First-principles data

Compound & Space group & Case & Method & Remark & Result & experiment \\
\hline
PtInTe & R-3m & - & r2SCAN+rVV10 & - & G 9 GPa; modulus of elasticity 26 GPa & - \\
Y$_{2}$CBr$_{2}$ & R-3m & H$_{i}$ & a hydrogen-like model (on r2SCAN+rVV10's band mass) & a hydrogen-like estimate & donor level below the CBM 0.02 eV; deepest defect energy level (above the VBM or below the CBM, whichever is closer) 0.02 eV & - \\
Mn$_{6}$Si$_{5}$ & Ibam & - & r2SCAN meta-GGA & - & heat of formation -0.3 eV atom⁻¹ & - \\
CuV$_{2}$O$_{6}$(010) surface & P-1 & - & r2SCAN+U+rVV10 & - & ionization potential 8.1 eV & - \\
KLiCuPO$_{4}$ & P1 & - & HSE06 hybrid DFT & - & calculated E$_{g}$ (direct) 4.18 eV; ρ$_{calc}$ 3.09 g/cc; energy relative to competing phases 68 meV atom⁻¹ & - \\
In$_{15}$IrO$_{24}$ & C2 & - & HSE06 hybrid DFT & - & calculated energy gap 0.7 eV & - \\
KFe10GaGe2As2 & Pm & - & r2SCAN meta-GGA & - & total magnetic moment per atom 1.7 μ_B/atom & - \\
RuRh$_{3}$P$_{3}$ & Pnma & - & r2SCAN meta-GGA & - & G 67 GPa; modulus of elasticity 183 GPa & - \\
ScIrGa & Pnma & - & r2SCAN meta-GGA & - & G 36 GPa; modulus of elasticity 101 GPa & - \\
BaSr$_{3}$Mn$_{2}$Ti$_{2}$O$_{12}$ & P-4m2 & - & r2SCAN meta-GGA & - & volume per atom 12 Å³ per atom & - \\
LiYMgB$_{2}$N$_{4}$ & P2/m & - & r2SCAN meta-GGA & - & calculated E$_{g}$ (direct) 3.21 eV & - \\
NbSb$_{2}$ & C2/m & O$_{i}$ & r2SCAN meta-GGA & - & O–host binding energy for a single guest atom 1.55 eV; ΔV$_{rel}$(O_i) 9.6 Å^3; change in total cell magnetisation on addition of one oxygen atom 0.00 μ_B & - \\
NiRh3 & Pm-3m & (111) surface & r2SCAN meta-GGA & - & surface energy σ 2.1 J/m^2 & - \\
CsLaSi$_{2}$Te$_{2}$O$_{12}$ & P-3 & - & HSE06 hybrid DFT & - & calculated E$_{g}$ (direct) 5.57 eV & - \\
PdAuBi3 & P21/m & (001) surface, slab: large & BEEF-vdW, on RPBE's structures & relaxed again to a volume 8% larger than its try's & adsorption energy ΔE_H calculated with the BEEF-vdW functional 0.48 eV; E$_{ads}$ of CO (BEEF-vdW) -0.10 eV; ΔΔE_ads(H − CO) from DFT with BEEF-vdW 0.59 eV & - \\
La$_{4}$Ir$_{3}$ & I-43d & - & r2SCAN+rVV10 & - & G 21 GPa; modulus of elasticity 59 GPa & - \\
Ni$_{3}$Ga$_{3}$Al & I4$_{1}$/acd & - & RPBE & - & RPBE adsorption energy of H -0.34 eV & - \\
GaNbO4 & C2/m & (001) surface & r2SCAN meta-GGA & - & semilocal EA 3.36 eV; ionization potential (semilocal DFT) 7.49 eV & - \\
Ir$_{3}$Ge$_{2}$ & Cmcm & - & r2SCAN meta-GGA & - & calculated energy gap 0.0 eV & - \\
NbRuSi2 & Pnma & - & r2SCAN meta-GGA & the magnetic order is undecided & total magnetic moment per atom 0.0 μ_B/atom & - \\
Zn$_{2}$Al & I4/mmm & - & r2SCAN meta-GGA & - & total magnetic moment per atom 0.0 μ_B/atom & - \\
Hf$_{3}$NbC$_{4}$ & R-3m & - & r2SCAN meta-GGA & - & heat of formation -1.0 eV atom⁻¹ & - \\
Lu$_{2}$W$_{2}$O$_{9}$ & Cmc2$_{1}$ & - & r2SCAN meta-GGA & - & G 62 GPa; modulus of elasticity 159 GPa & - \\
ScIrO$_{3}$ & R-3 & Mg$_{Sc}$ & derived from HSE06, and from the study of a defect (r2SCAN, against HSE06's band edges, with one trapped carrier's self-interaction removed) & - & impurity acceptor level depth, measured from the closest band edge 0.65 eV & - \\
YScSeS$_{2}$ & Pnma & - & r2SCAN meta-GGA & - & G 36 GPa; modulus of elasticity 93 GPa & - \\
Sc$_{2}$Ti$_{2}$O$_{7}$(331) surface & Fd-3m & - & r2SCAN meta-GGA & - & surface energy σ 1.0 J/m^2 & - \\
SeO$_{2}$ & P2$_{1}$2$_{1}$2$_{1}$ & - & r2SCAN+D4 & - & G 17 GPa; modulus of elasticity 40 GPa & - \\
V$_{2}$O & P2$_{1}$/c & - & r2SCAN meta-GGA & - & maximum on-site magnetic moment 1.15 μ_B; magnetization 0.00 T; abs((N_↑ − N_↓)/(N_↑ + N_↓)) at E$_{F}$ 0.00 % & - \\
RuP & P-1 & - & r2SCAN meta-GGA & - & total magnetic moment per atom 0.0 μ_B/atom & - \\
NaTa$_{3}$N$_{4}$ & Pnnm & spin-unpolarized & r2SCAN meta-GGA & - & ρ$_{calc}$ 12.23 g/cc; cohesive energy per atom 6.72 eV atom⁻¹; N(E$_{F}$) 0.06 per eV per atom & - \\
alpha-cristobalite GeO$_{2}$ & P4$_{1}$2$_{1}$2 & - & HSE06 hybrid DFT & - & calculated energy gap 5.5 eV & GeO2 (rutile, P42/mnm): band gap 4.68 eV \\
Th$_{7}$N$_{8}$ & Fm-3m & - & r2SCAN meta-GGA & - & volume per atom 18 Å³ per atom & - \\